Task: estimate the r2SCAN on r2SCAN+rVV10 geometries result for a surface N atom (bonded to 2 Si; accepting an H bond from N; 1.8 Å below the adsorbate-free surface's top heavy atom) beside intact adsorbed BuNH2 on a-Si3N4 with 4.3 NH2 sites and 4.3 NH sites per nm² of surface (coverage 0.86 per nm²) (remark: one small patch, and a learned potential made the glass; the surface is metastable, as it has a lower form; a bond of the surface opens).
Answer: Bader charge of N (ground state) -2.21 e and Bader charge of N (with the core hole, counting its charge) -1.64 e

Q: What does r2SCAN on r2SCAN+rVV10 geometries give for an N atom (in C9H24HfN3; bonded to 2 C and Hf; one of 2 alike) of the adsorbed product of the step O-H* + Hf(NEtMe)4 → O-Hf(NEtMe)3* + HNEtMe on am-SiO2 with a surface OH concentration of 4.1 per nm² (coverage 0.69 per nm²) (remark: one small patch, and a learned potential made the glass; the surface is metastable, as it has a lower form; the product may have lower forms)?
A: The Bader charge of N (ground state) is -1.30 e, the Bader charge of N (with the core hole, counting its charge) is -1.19 e and the adsorbate's gain of Bader electrons with the core hole (which overstates the charge transfer) is 0.10.